MACE-MPA-0+D3(BJ) (machine-learned potential) predicts that Bi3Sb5 (R3m) has a formation energy from the elements of 0.00 eV per atom.
MACE-MPA-0+D3(BJ) (machine-learned potential) gives YScAl₂O₆ (P3̄m1, #164) an atomic volume of 11.1 Å3/atom.
DFT (PBEsol) predicts that VCo₂NiSi₂ (P2₁/m, #11) (under uniaxial strain of +1% in the [001] direction, other dimensions fixed) has an electronic density of states near the Fermi level (within about 0.4 eV) of 0.880 states/eV per atom, a strain energy of 1.245 meV/atom and a uniaxial stress (tension positive) of 3.594 GPa.
DFT (PBEsol) predicts that Hf₂AlB₂ (Cmmm, #65) has an atomic volume of 13.0 Å3/atom.
DFT (PBE) gives WMoGe₂Si₂ (P4mm, #99) a calculated bandgap energy of 0.00 eV.
MACE-MPA-0 (machine-learned potential) gives Ag2Ga3 (P-3m1) an atomic volume of 19.6 Å3/atom.
rev-vdW-DF2 predicts that ordered NbS₁.₂₅Se₀.₇₅ (P3m1, #156) ((0001) biaxial strain, ε = +2%) has an atomic volume of 21.1 Å3/atom.
DFT (PBEsol) predicts that WNi (P4/mmm, #123) ((001) biaxial strain, ε = -1.2%) (remark: doubtful: the average over energy may be far from the value at the Fermi level itself, and can even change the other way) has an electronic density of states near the Fermi level (within about 0.2 eV) of 0.970 states/eV per atom.